formula	symmetry	theory	result
BiCl6Y	P-3	r2SCAN meta-GGA	high-frequency dielectric constant ε∞ (r2SCAN) 4.46
BiGa2NaO6	R3	r2SCAN meta-GGA	calculated band-gap energy 0.92 eV
SiU2	I4/mcm	r2SCAN meta-GGA	total magnetic moment per atom 0.00 Bohr magnetons per atom
Re6BeB2	Fddd	r2SCAN meta-GGA	bulk modulus B 379 GPa